Crystal  Symmetry  Functional  Electron effective mass [m_0]
Cd1 S2 Se2 Zn3  Cmm2, No. 35  HSE06  0.16